First-principles data

With vdW-DF2, we obtain for CsKTaBr₄I₂ in I-4m2 (remark: doubtful: the cell and its end members may not have kept one structure) a ΔE_mix vs. I4/mmm Cs₂TaBr₄I₂ and I4/mmm K₂TaBr₄I₂ of 5.475 meV/atom.